Computed values

According to DFT (LDA), an antimony dopant on a bismuth site in Pt2Bi3Te [P-3, trigonal] (substitution level 1/18) has a D(E) averaged from about 0.4 eV below to about 0.4 eV above E_F of 0.465 states/eV per atom.

At the optB88-vdW level, Zn substituting for Pt (6-fold site) in La3Pt4Ga4 [C2/m] (1 in 12) shows a D(E) averaged from about 0.4 eV below to about 0.4 eV above E_F of 0.503 states/eV per atom.

At the DFT-PBEsol level, a palladium dopant on a chromium site in L12 CrPt3 (substitution level 1/8) shows a D(E) averaged from about 0.4 eV below to about 0.4 eV above E_F of 1.129 states/eV per atom, a spin polarization around the Fermi energy of 49.76 %, a total spin magnetic moment of the cell of 16.91 Bohr magnetons and a max. atomic spin moment m_s of 2.696 Bohr magnetons.

According to DFT-r2SCAN, RuIrCo2Zn12 [Fmm2, orthorhombic] has a D(E) averaged from about 0.4 eV below to about 0.4 eV above E_F of 0.418 states/eV per atom.

According to r2SCAN+D3(BJ), Pt2AgGe [C2/m, monoclinic] has a D(E) averaged from about 0.4 eV below to about 0.4 eV above E_F of 0.318 states/eV per atom.

According to DFT-PBEsol, ScZrZn2 [Fm-3m] has a D(E) averaged from about 0.4 eV below to about 0.4 eV above E_F of 0.834 states/eV per atom.

At the SOGGA level, a cadmium dopant on an iron site in Co2FeSi [Fm-3m, cubic] (substitution level 1/8) shows a D(E) averaged from about 0.4 eV below to about 0.4 eV above E_F of 0.942 states/eV per atom, a spin polarization around the Fermi energy of -59.23 %, a total spin magnetic moment of the cell of 38.67 Bohr magnetons and a max. atomic spin moment m_s of 2.767 Bohr magnetons.

At the DFT-HSE06 level, UNi4Pt [R3m] shows a D(E) averaged from about 0.4 eV below to about 0.4 eV above E_F of 0.598 states/eV per atom.

At the DFT-PBEsol level, Al [P4132, cubic] (remark: doubtful) shows a D(E) averaged from about 0.4 eV below to about 0.4 eV above E_F of 0.392 states/eV per atom.

At the DFT-PBEsol level, a lead dopant on a magnesium site in MgGa [Cmcm, orthorhombic] (substitution level 1/12) shows a D(E) averaged from about 0.4 eV below to about 0.4 eV above E_F of 0.326 states/eV per atom.

At the optB88-vdW level, a gallium dopant on a gold site (next to 4 In and 4 Sb) in Au3In3BiSb2 [P3m1, trigonal] (substitution level 1/12) (remark: doubtful) shows a D(E) averaged from about 0.4 eV below to about 0.4 eV above E_F of 0.393 states/eV per atom.

According to DFT-HSE06, a neutral copper vacancy (next to 3 Ag, 2 Au and 3 Sn) in Au4AgCu2Sn5 [P3m1, trigonal] (cell size N_atoms = 36) has a D(E) averaged from about 0.4 eV below to about 0.4 eV above E_F of 0.334 states/eV per atom.

According to SCAN+rVV10, Ti4ZnN2 [Cmcm, orthorhombic] has a D(E) averaged from about 0.4 eV below to about 0.4 eV above E_F of 0.432 states/eV per atom.

According to MVS, WSnS3Te [Imm2, orthorhombic] has a D(E) averaged from about 0.4 eV below to about 0.4 eV above E_F of 0.334 states/eV per atom.

According to GAM, Au3Ag [Cmmm, orthorhombic] (remark: doubtful) has a D(E) averaged from about 0.4 eV below to about 0.4 eV above E_F of 0.262 states/eV per atom.

According to DFT-r2SCAN, a nitrogen dopant on a sulfur site in NiAs-type TiS (substitution level 1/18) has a D(E) averaged from about 0.4 eV below to about 0.4 eV above E_F of 0.625 states/eV per atom.